Calculated properties

Formula; Case; Method; Remark; BE(Pd 3d5/2) relative to the Fermi edge with single-line experimental calibration [eV]; ΔE_B(Pd 3d5/2) relative to the substrate line [eV]
adsorbate-free Pd(111); "surface Pd atom (bonded to 9 Pd, and to Co of the adsorbate; 0.1 Å above the adsorbate-free surface's top heavy atom; one of 2 alike) beside the adsorbed product of the step CoCp(CO)2 → Co(C5H5)(CO)* + CO*, adsorbed at a surface density of 0.95 × 10¹⁴ per cm²"; RPBE ΔSCF on r²SCAN+rVV10 geometries; "its lab check passed, but had no case like this; may be in another magnetic state; the product may have lower forms"; 335.15; 0.07